Calculated properties

When a C atom (in C5CrO5; bonded to O and Cr, and to Cu of the surface; one of 4 alike) of reacted Cr(CO)6 (split into C5CrO5 (on Cu) and CO (on Cu)) on clean Cu(111) surface (coverage 1.14 × 10¹⁴ cm⁻²) is calculated with PBEsol ΔSCF on r²SCAN+rVV10 geometries (remark: not checked against measurements; other products may be lower), the carbon 1s binding energy plus the work function of the adsorbate-free surface, relative to the 1s binding energy of carbon bonded to oxygen and chromium in Cr(CO)₆ vapor is -2.58 eV. We ran PBEsol (partly with r²SCAN force constants) + T-matrix and Boltzmann transport on a La-for-Ga substitution (LaGa) in wurtzite GaN (space group P6₃mc, no. 186) (neutral point defects, number density 1·10²⁰ cm⁻³) (remark: the same calculation in r2SCAN missed its lab check; from a small supercell, whose images affect the defect strongly) and found that its average phonon-defect scattering rate at 1 THz due to force-constant changes only is 0.32 ns⁻¹, its average phonon-defect scattering rate at 1.5 THz due to force-constant changes only is 1.9 ns⁻¹, its average phonon-defect scattering rate at 2 THz due to force-constant changes only is 8.9 ns⁻¹, its average phonon-defect scattering rate at 3 THz due to force-constant changes only is 170 ns⁻¹, its average phonon-defect scattering rate at 4 THz due to force-constant changes only is 73 ns⁻¹ and its average phonon-defect scattering rate at 6 THz due to force-constant changes only is 31 ns⁻¹. When the reaction GeH3SiH3(g) → GeH2SiH3* + H* (dissociative adsorption) at two bonded surface atoms (bare Si and bare Si) on otherwise hydrogen-terminated Si(110) surface (1.25 nm² surface cell) is calculated with r²SCAN+rVV10 (remark: its k-points omit Γ, so the gap may be too wide), the top of the slab's occupied states referenced to vacuum before the step is -5.14 eV and the lowest unoccupied energy level of the starting slab with respect to vacuum is -4.16 eV. When the reaction Mo((CH3)3CN)2(N(CH3)2)2(NH2)* + H* → Mo((CH3)3CN)2(N(CH3)2)(NH2)* + HN(CH3)2* on Mo/N-terminated β-Mo2N(001) is calculated with RPBE//rev-vdW-DF2, the activation energy E_a (reference: reactants adsorbed separately) is 1.04 eV.